Computed values

rev-vdW-DF2 gives the band of the bend of OH bonded to two Al (the highest in wavenumber of 3 such; 8 modes per cell) at the reacting site before the step O-H* + HfI4 → O-HfI3* + HI on hydroxylated α-Al2O3(0001), with 15.3 bridging OH per nm² (1.4 nm² cell) (remark: not checked against measurements) an infrared intensity I$_⊥$ (per cell, field perpendicular to the surface plane) of 56 km/mol.
HSE06 on r²SCAN+rVV10 geometries gives P42/nmc tetragonal HfO$_2$, Sc on 6.25% of cation sites, compensating O vacancies on 1.56% of O sites (lattice-matched to the polar phase's (111) plane under +1% biaxial strain, own minimum-energy orientation, cation disorder from a single Hf$_{30}$Sc$_2$O$_{63}$ SQS) (remark: not checked against measurements; the tetragonal cell is distorted, and is tetragonal only on average) a theoretical bandgap energy (counting any defect levels) of 6.06 eV.